With r2SCAN shifted to the HSE06 gap, we obtain for TlIF6 in R-3m a long-wavelength limit of the optical refractive index n∞ of 1.77, a high-frequency dielectric constant ε∞ of 3.15, a real part of the complex refractive index at 589 nm of 1.82, a long-wavelength birefringence of 0.006, a refractive-index anisotropy at 589 nm of 0.014 and a reciprocal dispersive power of 22.
With r²SCAN, we obtain for AgTeO4 in Cccm an a-axis hole mass mh,a of 1.8 m₀, a c-axis hole effective mass of 2.2 m₀ and a hole effective mass along [010] of 3.8 m₀.
With r²SCAN, we obtain for Tb3Si2O6Cl5 in C2/m an electron effective mass along b of 0.67 m₀, an effective electron mass in the a direction of 4.4 m₀ and an electron effective mass perpendicular to the ab plane of 14 m₀.
With r²SCAN, we obtain for Ti3NbB4 in Pm a L* value of 75, a CIE 1976 a* coordinate of -1, a CIELAB b* (+ yellow, − blue) of 1 and a C*ab of 1.
Calculations on Na5Ca2Al(PO4)4 in Cc with r²SCAN yield an average atomic basin volume of sodium from Bader analysis of 8.7 Å3, an average atomic basin volume of calcium from Bader analysis of 12.0 Å3, an average atomic basin volume of aluminum from Bader analysis of 3.5 Å3, an average atomic basin volume of phosphorus from Bader analysis of 2.8 Å3 and an average atomic basin volume of oxygen from Bader analysis of 16.7 Å3.
Calculations on LaGaSn in P3m1 with r²SCAN yield a bulk modulus B0 of 61 GPa.
With r2SCAN+rVV10, we obtain for C6H5N2O6Rb in P2_1/c a mean Bader charge on rubidium atoms of 0.91 e, a mean Bader charge on carbon atoms of 0.25 e, a mean Bader charge on oxygen atoms of -0.76 e, a mean Bader charge on nitrogen atoms of 0.29 e and a mean Bader charge on hydrogen atoms of 0.31 e.
With r2SCAN shifted to the HSE06 gap, we obtain for Sc11Nb3O24 in P1 a photon energy hν at the 1 per micron onset of direct absorption of 4.91 eV, a calculated onset–gap separation (E_onset − E_gap) of 0.11 eV, a photon energy hν at the 10 per micron onset of direct absorption of 5.15 eV, an α at 589 nm (direct transitions only) of 0.00 per μm and a theoretical maximum power conversion efficiency of a 0.5 μm thick solar cell from direct absorption of 0.0 %.
Calculations on CmAs in Fm-3m with r2SCAN+rVV10 yield a bare intraband plasma frequency ħω_p of 2.09 eV, a lowest plasmon excitation energy of 12.36 eV, a solar absorptance of an opaque sample of 63 %, a visible light transmission (VLT) through a 10 nm film of 40 % and a ⟨ε2^inter⟩ (800–2500 nm) of 11.
With r2SCAN+rVV10, we obtain for YS2Br2 in P-1 a CBM effective mass of 8.10 m₀.
Calculations on MgCu2Ge in Cmcm with r²SCAN yield a Cu 3d orbital occupancy per atom of 9.8, a DOS-weighted average of E − EF over occupied Cu 3d states of -3.43 eV, a Ge 4s orbital occupancy per atom of 1.6, a DOS-weighted average of E − EF over occupied Ge 4s states of -9.15 eV, a Ge 4p orbital occupancy per atom of 3.8 and a DOS-weighted average of E − EF over occupied Ge 4p states of -3.70 eV.
With HSE06, we obtain for C12H6MnN2O4 in C2/c a calculated Eg^dir of 2.79 eV.